DFT results

At the HSE06 hybrid DFT level, Ca on Hf's site next to S on O's site in monoclinic HfO2 [P21/c] (charge -1, spin 1/2, on the O site with 3 Hf at a mean 2.08 Å, about C1 symmetry, nucleus: O with 3 Hf at 2.09 to 2.20 Å and 1 Ca at 2.35 Å, 2.94 Å from the atom with the most spin) (remark: this charge is never the stable one) shows a spin-up minus spin-down p occupation in the atom's PAW sphere of 0.027 electrons.